When Ca₃SnO(110) with a MgB₇(010) overlayer is calculated with r2SCAN+rVV10, the work per unit area to separate the interface into two free surfaces is 2.35 J/m², the smallest cross-interface atomic separation is 2.09 Å and the interface dipole (ID) is 1.73 eV. When P3121 GeO2(10-10) on R-3 MnTiO3(01-12) is calculated with r2SCAN+rVV10, the work per unit area to separate the interface into two free surfaces is 2.65 J/m², the smallest cross-interface atomic separation is 1.74 Å and the interface dipole (ID) is 0.15 eV. When YH2 on Si(110) is calculated with DFT-r2SCAN, the interface energy per unit area is 0.68 J/m². When Mg substituting for Al, Ga or In at the In₀.₅Al₀.₅As/In₀.₅Ga₀.₅As(001) interface (1.44×10¹⁴ per cm²) is calculated with DFT-r2SCAN, the interfacial segregation energy relative to bulk In₀.₅Ga₀.₅As is 0.03 eV, the interfacial segregation energy relative to bulk In₀.₅Al₀.₅As is -0.11 eV and the partitioning energy (bulk In₀.₅Al₀.₅As minus bulk In₀.₅Ga₀.₅As) is 0.14 eV.